Simulation summary

r2SCAN ΔSCF on r2SCAN+rVV10 geometries run on OH/H-terminated Si(100)-(2×1) (one of each per dimer, all OH on the same side of the dimer row), O atom (in a molecule with no bond to the surface; bonded to H and C; donating an H bond to O) of intact adsorbed HCOOH, at a coverage of 0.85/nm² (remark: at best metastable, as a reacted form is lower; less sure, as electrons probably drifted into a level that the hole pulls down) finished: O 1s core-electron binding energy (CEBE) from the adsorbate-free substrate's vacuum level on a scale anchored to one measured line = 538.34 eV
HSE06 ΔSCF on r2SCAN+rVV10 geometries run on α-cristobalite SiO2(101) with 4.9 single silanols per nm², surface O atom (bonded to H and Si, and to Al of the adsorbate; 0.1 Å above the adsorbate-free surface's top heavy atom) beside intact adsorbed AlMe2F, coverage 0.61 per nm² (remark: its lab check passed, but had no case like this) finished: O 1s core-electron binding energy (CEBE) from the adsorbate-free substrate's vacuum level on a scale anchored to one measured line = 540.00 eV, binding energy offset of the oxygen 1s photoemission peak from the substrate's own peak = 2.05 eV